First-principles data

crystal  space group  case  theory  electron affinity [eV]
plutonium triiodide (PuI₃)  Cmcm, orthorhombic  two-dimensional structure, 2L  MVS  4.45
BiCuO₂  C2/m, monoclinic  (010) surface, film thickness 7.2 Å  HSE06 hybrid DFT  2.72
Be2Zn3Se5  R3m  (11-20) surface, 5.8 Å film  r2SCAN meta-GGA  3.69
pucherite (BVO)  -  (010) surface, film thickness 5.9 Å  DFT-LDA  5.11
NaPSe₃  C2/m, monoclinic  (010) surface, film thickness 15.3 Å  DFT (PBEsol)  3.32
trigonal InNa₃Cl₆  P3̄1c, trigonal  (0001) surface, film thickness 6.2 Å  DFT-LDA  3.18
GaInAs₂  -  thin (110)-oriented layer, ca. 8 Å thick  MS0  3.83
AgZnInSe3  Cm  (010) surface, 6.2 Å film  DFT (PBEsol)  4.33